DFT results

| formula | symmetry | functional | remark | mixing enthalpy with respect to R-3c LiOsO3 and R-3c MgOsO3 [meV atom⁻¹] |
|---|---|---|---|---|
| rhombohedral LiMgOs2O6 | #155 | r2SCAN | doubtful: it includes the strain energy of another functional's geometry | -8.383 |